Simulation summary

PtAl₂ (platinum dialuminide) (Fm3̄m, cubic), Os(Pt) defect, chemical potentials bounded by the elemental phases or spontaneous vacancy formation, competing compounds not considered / RPBE on r2SCAN geometries (remark: not checked against measurements) / solution energy (Pt-rich, Os from bulk Os): 2.08 eV / solution energy (Al-rich, Os from bulk Os): -0.56 eV
bare Al(111), ordered monolayer of the alkyne C10H18 (R-C≡CH → RCC* + ½ H2, R = octyl), 3.63 molecules per nm², 1 per cell / BEEF-vdW on rev-vdW-DF2 geometries (remark: not checked against measurements) / work function of the uncoated surface: 4.29 eV
Ga–P bond oxidation in Ga(OH)₂(H₂O)-PH₂ (GaP cluster model) by aqueous H₂O₂, 2 additional explicit water molecules, 1 M etchant, stepwise oxidation / ωB97M-V/SMD//B3LYP-D4 (remark: this method missed its lab check; probably too high, as this functional overestimates saddles with a long O-O bond; includes the metal's uptake of water; the metal may hold too few waters) / Gibbs energy of the third transition state relative to the separated reactants (P-O forms, Ga-P breaks, O-O breaks and H transfer, 25 °C): 91.6 kJ/mol
hexagonal lanthanum sesquioxide (P3̄m1, trigonal), nearest-neighbor V(O)–N(O) pair, charge 0, spin 1/2, on the O site with 6 La at a mean 2.73 Å and the O site with 4 La at a mean 2.39 Å, about Cs symmetry, nucleus: La with 6 O at 2.36 to 2.85 Å and 1 N at 2.41 Å, 5.49 Å from the atom with the most spin / DD-PBE0 on HSE06 geometries (remark: the isotropic part lacks core polarization) / isotropic ¹³⁹La hyperfine coupling a: 13.5 MHz / axial ¹³⁹La hyperfine coupling b (A∥ = a + 2b): 0.15 MHz
bare β-Ga2O3(010), ordered monolayer of the sulfonic acid C12H26O3S (R-SO3H → RSO3* + H*, R = dodecyl, H* on a surface anion), 1.46 molecules per nm², 1 per cell / rev-vdW-DF2 (remark: not checked against measurements; the uncoated surface has a lower, rebuilt form) / reaction energy per molecule (from the uncoated surface and the gas, negative if favourable): -4.16 eV / reaction energy per area (from the uncoated surface and the gas, negative if favourable): -6.0 eV/nm²
Cl diffusion along the Σ17 (530)[001] symmetric tilt grain boundary in bcc Mo / RPBE (remark: the same calculation in r2SCAN missed its lab check) / migration barrier of the pair of substitutional Cl and a vacancy on Mo sites (along [001]): 1.57 eV / migration barrier of the pair of substitutional Cl and a vacancy on Mo sites (along [3-50]): 1.57 eV / migration barrier of the Cl interstitial or interstitialcy (along [001]): 1.23 eV / migration barrier of the Cl interstitial or interstitialcy (along [3-50]): 2.14 eV
gas-phase dissociative ionization e⁻ + SeH(NEt2) → Se(NEt2) + H⁺ + 2 e⁻ / CCSD(T)//ωB97X-D3(BJ) (remark: not checked against measurements) / thermochemical threshold energy at 0 K: 16.33 eV
TiN(111) with the next N layer sites fully taken by O and one third of the O capped with H, band of the umbrella of CH3 bonded to Si (3 modes per cell) at the reacting site after the step O-H* + SiMe3(NMe2) → O-SiMe3* + HNMe2, in-plane cell area of 0.9 nm² / DFT-PBEsol (remark: such values missed their lab check in r2SCAN+rVV10; an idealized termination; the product may have lower forms) / harmonic wavenumber (intensity-weighted mean): 1206 cm-1
P diffusion along the Σ3 (112)[1-10] symmetric tilt grain boundary in fcc Ir / DFT-PBEsol (remark: the same calculation in r2SCAN missed its lab check) / segregation energy from its most stable site in bulk Ir (negative if bound): -1.23 eV
β-Si₃N₄ (0001) surface without adsorbates, surface N atom (bonded to 2 Si, and to Ru of the adsorbate; 0.2 Å below the adsorbate-free surface's top heavy atom) beside intact adsorbed RuCp2, adsorbate coverage of 0.67 per nm² / r2SCAN ΔSCF on r2SCAN+rVV10 geometries (remark: its lab check passed, but had no case like this; the surface is metastable, as it has a lower form; partly dissociated, with a bond stretched by over 18%) / core-level N 1s binding energy (from the vacuum level of the adsorbate-free surface, calibrated to one measured line): 402.70 eV / core-level N 1s binding-energy shift (relative to the substrate's own line): 0.06 eV / initial-state part of the N 1s shift (relative to the substrate's own line): 0.59 eV / final-state (screening) part of the N 1s shift (relative to the substrate's own line): -0.53 eV
MoN (molybdenum mononitride) (Pnma, orthorhombic), Clᵢ defect, energetically most favorable site, Cl dislodges N and takes its place, 6 Mo and 7 N around Cl, host N moved off regular sites, for HCl decomposing to dissolved Cl and free H₂ / DFT-r2SCAN (remark: not checked against measurements; the defect's cell may have distorted, which slightly raises its energy; the small cell strains the interstitial, raising its energy) / solution energy (without zero-point energy): 6.73 eV / solution energy (with zero-point energy): 6.75 eV
amorphous In-Ga-Zn oxide (In:Ga:Zn = 4:2:3), In atom (bonded to 5 O and 1 H; to 5 O without the defect; 2.05 Å from the defect) at an O vacancy with one H 3.5 Å away (charge -1; as H on metal; the missing O was bonded to 3 In and 1 Zn; the metals nearest to the vacant site are In at 1.9 Å, In at 2.2 Å, In at 2.2 Å, In at 2.4 Å and Zn at 2.9 Å) / LAK on r2SCAN geometries (remark: such values missed their lab check, which had only other elements; a learned potential made the glass; it may ionize in a larger cell; metals trap two of the electrons, and in HSE06 such forms are almost never as stable as charge +1) / quadrupole coupling C_Q of ¹¹⁵In: 265 MHz
wurtzite gallium mononitride, nearest-neighbor P(N)–Li(Ga) pair, charge -1, spin 1/2, about C3v symmetry, nucleus: Ga with 4 N at 1.89 to 1.97 Å, 3.62 Å from the atom with the most spin, mean of 6 alike / r2SCAN on HSE06 geometries / quadrupole coupling eQVzz/h of ⁶⁹Ga: -19.4 MHz / net spin on the atom (in its Voronoi cell): -0.002 electrons
ZnS(110) (B3 structure) with a partially dissociated H₂S layer (1:1 with surface Zn, one-third present as SH + H), band of the S-H stretch of weakly hydrogen-bonded SH2 bonded to Zn (the lower in wavenumber of 2 such; one mode per cell) at the reacting site before the step S-H* + HfCl4 → S-HfCl3* + HCl, in-plane cell area of 1.2 nm² / r2SCAN+rVV10 / mean length of the stretching bonds: 1.368 Å / Cartesian force constant between the bond's two atoms (along the bond): 20.2 eV/Å² / hydrogen-bond length from H to S: 2.37 Å
GaN with dual cation substitution by Ca (8.33%) and Si (8.33%) in the layered-hexagonal (h-BN-type) phase, layers held planar, epitaxially strained to the (0001) plane of the wurtzite phase at -2% biaxial strain, single Ga₄₀Ca₄Si₄N₄₈ SQS / DFT (LDA) (remark: the same calculation in HSE06 missed its lab check) / calculated band gap (counting any defect levels): 1.3 eV
second transition state in the aqueous oxidation of the Ge-Ge bond of GeH(OH)2-GeH3 (a cluster model of germanium) by H2O2 with F⁻, 3 further explicit waters, etchant at 1 mol/L, its parts already together, multistep oxidation; at this point: Ge-O forms, Ge-Ge breaks, O-O breaks and H transfer / ωB97M-V/SMD//B3LYP-D4 / Ge-Ge Wiberg bond order (bond to the leaving group): 0.63 / intrinsic atomic orbital charge on the central Ge: 1.18 e / intrinsic atomic orbital charge on the leaving Ge: 0.21 e
bare WC(0001), ending in W, ordered monolayer of the carboxylic acid C9H18O2 (R-COOH → RCOO* + ½ H2, R = octyl), surface density 5.47 molecules per nm², 2 in each cell / optB88-vdW on rev-vdW-DF2 geometries (remark: this kind of calculation missed its lab check; such changes were mostly too negative; noisy by about 0.05 eV) / change in work function on coating: -2.00 eV
formation of Ga(C₂H₄)(C₂H₅)₂ and NH₃ from Ga(C₂H₅)₃ and NH₂ via gas-phase abstraction / transition-state theory with Eckart tunneling on ωB97M-V//ωB97X-D3(BJ) (remark: overstated, as the saddle lies below the reactants) / log10 of the rate constant in cm³ molecule⁻¹ s⁻¹ (100 °C, high-pressure limit): -9.2 / log10 of the rate constant in cm³ molecule⁻¹ s⁻¹ (200 °C, high-pressure limit): -9.3 / log10 of the rate constant in cm³ molecule⁻¹ s⁻¹ (300 °C, high-pressure limit): -9.7 / log10 of the rate constant in cm³ molecule⁻¹ s⁻¹ (400 °C, high-pressure limit): -10.1
Mn substituting for Cu at the coincidence interface of Al-terminated θ-CuAl2(001) with Ti(0001), Γ = 1/1.08 atoms/nm², 3:15 interface supercell, twisted by 15°, Ti lattice strained 0.1% and -3.6% / DFT-PBEsol (remark: the same calculation in r2SCAN missed its lab check; an idealized interface, with no sites tried inside the Ti; the partner has distorted; the interface was relaxed in a higher electronic state; the conductor would break within itself first; the fracture surfaces are metastable) / Rice-Wang change in the work of separation per solute atom (negative if embrittling) (solute on the Ti fracture surface): 1.71 eV
clean InAs(110) slab, band of the antisymmetric C-H stretch of CH3 bonded to Si (6 modes per cell) at the reacting site after the step SiMe3(NMe2) → SiMe3* + NMe2*, in-plane cell area of 1.6 nm² / r2SCAN+rVV10 (remark: the product may have lower forms) / harmonic wavenumber (intensity-weighted mean): 3084 cm-1 / anharmonic wavenumber (Morse estimate): 2955 cm-1 / harmonic wavenumber with D in place of H: 2281 cm-1
a-Ta₂O₅ with OH coverage of 4.7 nm⁻², C atom (in C12H29N3Ta; bonded to 3 H and C; one of 7 alike) of the adsorbed product of the step O-H* + Ta(NtBu)(NEt2)3 → O-Ta(NtBu)(NEt2)2* + HNEt2, adsorbate coverage of 0.79 per nm² / r2SCAN ΔSCF on r2SCAN+rVV10 geometries (remark: its lab check passed, but had no case like this; one small patch, and a learned potential made the glass; the surface is metastable, as it has a lower form; the product may have lower forms) / core-level C 1s binding energy (from the vacuum level of the adsorbate-free surface, calibrated to one measured line): 288.77 eV
second transition state in the aqueous cleavage of the Si-O bond of Si-OH at a bridgehead of the cage Si(OSiH2O)3SiH (a cluster model of SiO2) by OH⁻, 3 further explicit waters, etchant at 1 mol/L, associative path; at this point: Si-O breaks / ωB97M-V/SMD//B3LYP-D4 / Si-O Wiberg bond order (bond to the leaving group): 0.16 / intrinsic atomic orbital charge on the central Si: 1.90 e / intrinsic atomic orbital charge on the leaving O: -0.90 e
non-crystalline In–Ga–Zn oxide with [In]:[Ga]:[Zn] = 5:1:6, O atom (bonded to 1 In, 1 Ga and 2 Zn; to 1 In, 1 Ga and 1 Zn without the defect; 2.50 Å from the defect) at an O vacancy (charge +2; the missing O was bonded to 4 Zn; nearest metals Zn at 2.0 Å, Zn at 2.1 Å, Zn at 2.1 Å, Zn at 2.3 Å and Ga at 3.3 Å) / LAK on r2SCAN geometries (remark: such values missed their lab check; a learned potential made the glass) / quadrupole coupling C_Q of ¹⁷O: -2.53 MHz
H/Ge(111) at a coverage of one H on every top-layer Ge atom, etch step Cl2(g) → Cl (on a further Ge) + Cl (on a further Ge), with the surface's Ge-Ge and Ge-Ge parted, and Ge-H formed (the first reaction of Cl2 near the Ge-Ge back bond of (*Ge)GeCl3; once the site has reacted with 2 HCl), simulation cell of 1.25 nm² / RPBE//r2SCAN+rVV10 (remark: r2SCAN+rVV10 missed its lab check on barriers; another bond may react more easily) / activation barrier (from the adsorbed state): 0.55 eV / transition-state energy (relative to the separated reactants): 0.82 eV / reverse barrier: 1.11 eV / overall barrier (largest rise from any state to a later one): 0.82 eV